Computed values

According to DFT-PBEsol, magnesium atoms randomly occupying titanium lattice sites in TiSi2 (Fddd) (6.2 per 100 lattice sites, or 19% of the Ti sites) has an rms displacement u_rms of atoms from their lattice sites of 0.08 Å and a largest eigenvalue of the strain tensor relative to the volume-matched perfect crystal, in any cell, accurate to within 2 points of 0.6 %.
According to DFT-PBEsol, fluorine atoms randomly occupying silicon lattice sites in NiSi2 (Fm-3m) (5.8 per 100 lattice sites, or 9% of the Si sites) (remark: many defects may have changed form on relaxing; not fully relaxed) has an rms displacement u_rms of atoms from their lattice sites of 0.32 Å and a largest eigenvalue of the strain tensor relative to the volume-matched perfect crystal, in any cell, accurate to within 2 points of 0.7 %.
According to DFT-PBEsol, sulfur atoms randomly occupying tungsten lattice sites in W (Im-3m) (3.0 per 100 lattice sites) has an rms displacement u_rms of atoms from their lattice sites of 0.07 Å and a largest eigenvalue of the strain tensor relative to the volume-matched perfect crystal, in any cell, accurate to within 2 points of 0.1 %.
At the DFT-PBEsol level, nickel atoms randomly occupying ruthenium lattice sites in Ru (P63/mmc) (12.0 per 100 lattice sites) shows an rms displacement u_rms of atoms from their lattice sites of 0.03 Å and a largest eigenvalue of the strain tensor relative to the volume-matched perfect crystal, in any cell, accurate to within 2 points of 0.2 %.
According to DFT-PBEsol, germanium atoms randomly occupying aluminum lattice sites in CuAl2 (I4/mcm) (6.2 per 100 lattice sites, or 9% of the Al sites) has an rms displacement u_rms of atoms from their lattice sites of 0.04 Å and a largest eigenvalue of the strain tensor relative to the volume-matched perfect crystal, in any cell, accurate to within 2 points of 0.8 %.
At the DFT-PBEsol level, randomly placed Ti atoms on Mo sites in Mo (Im-3m) (25.0 per 100 lattice sites) shows an rms displacement u_rms of atoms from their lattice sites of 0.04 Å and a largest eigenvalue of the strain tensor relative to the volume-matched perfect crystal, in any cell, accurate to within 2 points of 0.2 %.
At the DFT-PBEsol level, tungsten atoms randomly occupying nickel lattice sites in NiSi (Pnma) (12.0 per 100 lattice sites, or 24% of the Ni sites) (remark: a cell changed shape, which a film might not allow) shows an rms displacement u_rms of atoms from their lattice sites of 0.17 Å and a largest eigenvalue of the strain tensor relative to the volume-matched perfect crystal, in any cell, accurate to within 2 points of 8.8 %.
According to DFT-PBEsol, F atoms randomly occupying interstitial sites in Al3Sc (Pm-3m) (2.9 per 100 lattice sites) (remark: the interstitials may not be on their most stable site) has an rms displacement u_rms of atoms from their lattice sites of 0.10 Å, a largest eigenvalue of the strain tensor relative to the volume-matched perfect crystal, in any cell, accurate to within 2 points of 0.2 % and a mean number of aluminum neighbours around an interstitial of 2.